Computed values

mBEEF run on Zr3Hf3Ge2P (P-62m) finished: atomic volume = 18.8 Å³/atom